First-principles data

CaNd₂Te₈Se₂ (#115) / vdW-DF3-opt2 / V/N 30 A^3/atom